[ωB97M-V/SMD//B3LYP-D4 with no outer waters] aqueous [PbCl(OH)(H2O)2], seesaw, singlet: Pb-Cl bond order (Wiberg) = 0.56, Wiberg bond order of the Pb–hydroxide bond = 0.57, Pb–OH2 Wiberg bond index = 0.18